Calculated properties

According to DFT (r2SCAN), ordered Cs2AgP0.5As0.5 [Amm2, #38] (biaxially strained by +1.6% in the (100) plane) (remark: doubtful) has a conduction-band effective mass of 0.40 m0.

According to LAK, Na2ScBiSe2S2 [P2/m, #10] (biaxially strained by +1.5% in the (001) plane) (remark: doubtful) has a conduction-band effective mass of 0.89 m0.

At the mTASK level, Hf3TeS5 [P31m] shows a conduction-band effective mass of 0.60 m0.

At the SOGGA level, Ga4Al3As7 [R3] (at 4 GPa) shows a conduction-band effective mass of 0.32 m0.

According to hybrid DFT (HSE06), CaGa2Se2Te2 [Cccm] (+3.6% biaxial strain in the (001) plane, other dimensions held) has a conduction-band effective mass of 0.37 m0.

At the hybrid DFT (HSE06) level, Rb2CaSe2O8 [R-3m] (-1.5% biaxial strain in the (0001) plane) shows a conduction-band effective mass of 0.48 m0.

According to hybrid DFT (HSE06), YBO2Se [Cmc2_1, #36] (under uniaxial strain of +1.2% in the [010] direction) has a conduction-band effective mass of 2.04 m0.

According to DFT (r2SCAN), Cs2YBiS4 [P2/m, #10] has a conduction-band effective mass of 0.40 m0.